| Crystal | Space group | Functional | Result |
|---|---|---|---|
| Ba3B2Se6 | C2/m | r2SCAN+rVV10 | elastic constant (C11) 34.6 GPa; elastic constant (C12) 21.0 GPa; elastic constant (C13) 18.3 GPa; elastic constant (C22) 68.4 GPa; elastic constant (C23) 18.1 GPa; elastic constant (C33) 62.7 GPa |
| MoCrB2 | I-4m2 | DFT (r2SCAN) | elastic constant (C11) 512 GPa; elastic constant (C12) 130 GPa; elastic constant (C13) 155 GPa; elastic constant (C33) 570 GPa; elastic constant (C44) 228 GPa; elastic constant (C66) 261 GPa |